Computed values

At the DFT (r2SCAN) level, NaCuH2S2 (Pccm) (+0.5% (010) biaxial strain) shows an effective mass of electrons of 0.42 m_e.

At the mBJ level, GaAlO3 (R3c) shows an effective mass of electrons of 0.39 m_e.

According to DFT-PBE, ordered Zr0.25Ti0.75O2 (C222) (+1% [010] uniaxial strain) has an effective mass of electrons of 0.70 m_e.

Measurements on SnO2 (P42/mnm) find an electron mass of 0.3 m_e (density-of-states). According to WC, SnO2 (P6222) has an effective mass of electrons of 0.34 m_e.

At the DFT (LDA) level, MgSe (P63mc) shows an effective mass of electrons of 0.18 m_e.

According to DFT-PBEsol, HfMoO5 (Pm) (-0.75% (001) biaxial strain) (remark: doubtful) has an effective mass of electrons of 0.73 m_e.

According to DFT-PBEsol, H2TaNbO6 (R3) has an effective mass of electrons of 0.59 m_e.

At the DFT-PBEsol level, NaLiNb2O6 (R3) (-1.2% (0001) biaxial strain) (remark: doubtful) shows an effective mass of electrons of 1.43 m_e.

At the GLLB-SC level, Sr2HfTiO6 (P4/mmm) (+0.5% [100] uniaxial strain) shows an effective mass of electrons of 0.89 m_e.

At the DFT-PBE level, Li6Hf2O7 (C2/c) (+3% biaxial strain in the (001) plane, other dimensions held) shows an effective mass of electrons of 0.77 m_e.

At the DFT-PBE level, Rb2SnCl6 (P4/mnc) (lattice fixed to that of K2SnCl6) shows an effective mass of electrons of 0.54 m_e.

According to DFT (r2SCAN), a 2D form of Sb2SeTe2 (uniaxially strained by +0.75% along a shortest lattice vector) has an effective mass of electrons of 0.12 m_e.

At the DFT-PBEsol level, Ca5As3H (P63/mcm) shows an effective mass of electrons of 0.90 m_e.

At the MS2 level, ScPb2NbO6 (Amm2) ((001) biaxial strain, ε_∥ = -1.5%, ε_⊥ = 0) (remark: doubtful) shows an effective mass of electrons of 0.52 m_e.

According to revPBE, Li2TaPO6 (R3) has an effective mass of electrons of 1.10 m_e.

At the DFT-PBEsol level, Na2TaNbO6 (P4/mmm) (+3.38% shear strain between [001] and [100]) (remark: doubtful) shows an effective mass of electrons of 0.40 m_e.